Within DFT-r2SCAN, an In atom (neighbours O at 2.07, 2.08, 2.09 and 2.33 Å; nearest metal Ga at 2.94 Å; 2.96 Å from the defect) at an O vacancy holding one H (charge 0; as H on metal; the missing O was bonded to 1 In and 3 Zn; nearest metals Zn at 2.0 Å, Zn at 2.0 Å, In at 2.2 Å, Zn at 2.8 Å and In at 3.0 Å) in amorphous In-Ga-Zn oxide (In:Ga:Zn = 3:1:1) (remark: not checked against measurements; a learned potential made the glass; it may ionize in a larger cell; this method's Ga and In couplings were 30 to 70% too small in two measured radicals; the isotropic part lacks core polarization; this form is never the stable one in HSE06) is found to have a ¹¹⁵In isotropic hyperfine coupling constant of 2212 MHz, a weakest principal hyperfine coupling to the indium-115 nucleus of 2166 MHz, a ¹¹⁵In hyperfine coupling tensor principal component (intermediate in magnitude) of 2171 MHz and a largest-magnitude principal value of the ¹¹⁵In hyperfine tensor of 2300 MHz. Within G0W0@ωB97X-D3(BJ)//ωB97X-D3(BJ), gaseous SiH2(NiPr2) (name: (diisopropylamido)dihydridosilicon) (remark: not checked against measurements) is found to have an ionization energy of occupied level 7, counted from the highest, degenerate levels grouped of 12.2 eV, an ionization energy of occupied level 8, counted from the highest, degenerate levels grouped of 12.3 eV, an ionization energy of occupied level 9, counted from the highest, degenerate levels grouped of 12.9 eV, an ionization energy of occupied level 10, counted from the highest, degenerate levels grouped of 13.3 eV, an ionization energy of occupied level 11, counted from the highest, degenerate levels grouped of 13.8 eV and an ionization energy of occupied level 12, counted from the highest, degenerate levels grouped of 14.3 eV. Within CCSD(T)//ωB97X-D3(BJ), the gas-phase dissociative ionization e⁻ + TaCl4(SMe) → TaCl3(SMe) + Cl⁺ + 2 e⁻ (remark: not checked against measurements) is found to have a thermochemical threshold at 0 K of 16.53 eV. Within DFT-r2SCAN, the Zn_Ga–Va_N complex in wurtzite gallium(III) nitride (total magnetic moment 1 μB for q = +1 and 0 μB for q = 0) (remark: one charge is never the lowest (negative U); this method missed its lab check) is found to have a (1+/0) thermodynamic transition level above the valence band edge of 0.32 eV and a donor ionization energy (1+/0) of 2.05 eV. Oxygen-vacancy-assisted migration of oxygen-site chlorine in rutile germania (path: the lowest for long-range travel, charge +3) was studied in DFT-HSE06 (remark: the pair may not be bound; a rival form or path lies close; not checked against measurements), where its lowest principal component of the activation elastic dipole tensor, transition state minus the orientation average of the ground state (positive if the crystal expands) equals -7.2 eV, its middle eigenvalue of ΔP = P_saddle − ⟨P_ground state⟩, with ⟨ ⟩ the average over orientations (positive for lattice expansion) equals 5.7 eV and its maximum eigenvalue of the elastic dipole difference P_saddle − ⟨Pgs⟩, with ⟨ ⟩ the average over orientations (positive = expansive) equals 11.8 eV. Within r²SCAN+rVV10, the reaction Ta-N + HCl → Ta-Cl + H-N of one molecule with one Ta-N bond in a-Ta3N5 (one scissile bond of 1.92 Å selected for a low-lying transition state, with 5 N around the target Ta and 3 Ta around the leaving N, whose other bonds are at 104° and 141° to it) (remark: a learned potential made the glass; the molecule falls apart with no barrier; the attacked bond doesn't fully break) is found to have a computed Γ-point band gap of the product supercell of 1.66 eV. Within r²SCAN+rVV10 with HSE06 band edges, Be_As in monoclinic arsenic selenide (P21/c) (site 4e (3 × Se, mean bond length 2.42 Å)) (remark: a charge may not be stable; this method missed its lab check on levels) is found to have a zero-phonon line energy E_ZPL for capture of an electron by the defect with charge 0 of 1.58 eV, a Franck-Condon shift dFC for capture of an electron by a center of charge 0 of 0.30 eV, a mean energy of the phonons coupled to electron capture by a center of charge 0 of 23 meV, a classical ΔEb for nonradiative electron capture at charge 0 of 1.40 eV and an emission FWHM at room temperature for electron capture in charge state 0 of 0.30 eV. Within harmonic transition-state theory on RPBE//rev-vdW-DF2, the reaction Ru(PhEt)(chd)* → Ru(cyclo[C(CH2CH2)CHCHCHCHCH])(chd)* + H* on Ru(10-15) (PhEt: ethylbenzene, chd: 1,3-cyclohexadiene) (remark: a bond is so stretched that an adsorbate may be little more than its pieces; an adsorbate's ring lies on the surface, and has nearly left its metal) is found to have a log10(kf/s⁻¹) at 200 °C of 7.0, a log10(kf/s⁻¹) at 300 °C of 7.9 and a log10(kf/s⁻¹) at 400 °C of 8.6. Substitutional O on the C site at the (3,1) single Shockley stacking fault on the (0001) plane in silicon carbide (P63mc) (4H phase, Zhdanov symbol read toward the Si-terminated face, defect charge 0, with respect to its quasi-cubic bulk site) was studied in HSE06 on r²SCAN geometries (VASP) (remark: not checked against measurements; a lower structure may be missing), where its E_seg (cubic stacking, 0.9 Å from the fault midplane toward the cation face) equals -0.015 eV and its site energy at 1.6 Å from the fault center toward the anion face (cubic stacking) equals -0.039 eV. CoCl2* dissociation into CoCl* and Cl* on Si-terminated CoSi2(111) with 10.8 preadsorbed H atoms per nm² (supercell area of 1.12 nm²) was studied in RPBE//rev-vdW-DF2 (remark: this method puts whole depositions too far uphill), where its reaction energy with each species adsorbed separately equals -0.47 eV. Within r²SCAN on r²SCAN+rVV10 geometries, a surface Cu atom (bonded to 9 Cu, and to Ge of the adsorbate; level with the adsorbate-free surface's top heavy atom) beside the adsorbed product of the step GeH4 → GeH3* + H* on bare Cu(111) (coverage 1.14 per nm²) (remark: the product may have lower forms) is found to have a Bader atomic charge q(Cu) in the electronic ground state of -0.04 e and a Bader charge of Cu with the core hole (hole charge included) of 0.47 e. Ti_Zr in baddeleyite (zirconium dioxide) (total magnetic moment 1 μB for q = -1 and 2 μB for q = -2) was studied in DFT-r2SCAN (remark: one charge would lose its carrier to a band; from an extrapolated curve; such barriers missed their lab check, and real ones can be far lower), where its Eb,n (classical, CC diagram, q = -1 before capture) equals 0.17 eV and its electron capture barrier from Marcus theory (initial charge state -1) equals 0.18 eV. Within harmonic transition-state theory on RPBE//rev-vdW-DF2, adsorbed Si3H8 splitting into adsorbed SiH3SiH2 and adsorbed SiH3 on the Si-terminated (110) facet of Mo3Si, precovered with 3.0 CO nm⁻² (supercell area of 1.35 nm²) (remark: an adsorbate has partly split) is found to have a log10 of the reverse reaction rate per site in s⁻¹ at unit coverages and 300 °C of 1.2. the reaction Cu(P(CH3)3)(Cp)* + H* → Cu(P(CH3)3)* + CpH* on Al/Cu-terminated η2-CuAl(001) (axes b < c < a) was studied in rev-vdW-DF2 (remark: this method missed its lab check; the saddle is only one stage's, and another may be higher; DFT didn't follow the whole path), where its activation energy relative to the separately adsorbed reactants equals 0.64 eV. An O atom (bonded to 2 In and 2 Zn; 3.64 Å from the defect) at interstitial H (charge +1; as a hydroxyl; nearest metals Zn at 2.4 Å, Zn at 2.5 Å, In at 2.5 Å, Ga at 2.7 Å and In at 2.7 Å) in amorphous phase of In-Ga-Zn-O with 2:1:3 cation stoichiometry was studied in DFT-r2SCAN (remark: not checked against measurements; a learned potential made the glass; includes a lasting rearrangement of the glass; without the cell's charged background, about 0.2 eV higher per unit of positive charge; with the core hole its sign may differ), where its initial-state O 1s core-level binding energy shift relative to the O average in the defect-free film equals 0.04 eV and its initial-state O 1s core-level shift (CLS) from the same atom's binding energy in the pristine structure equals 0.38 eV. The etch step Cl2(g) → Cl (on 1 Ga) + Cl (on 1 Sb) (Cl2 breaking its Cl-Cl bond) on bare GaSb(110) (1.58 nm² cell) was studied in r²SCAN+rVV10 (remark: its k-points omit Γ, so the gap may be too wide), where its computed HOMO–LUMO gap of the thin slab before the step, including surface states equals 1.33 eV and its computed HOMO–LUMO gap of the thin slab with the reaction products adsorbed, including surface states equals 1.23 eV.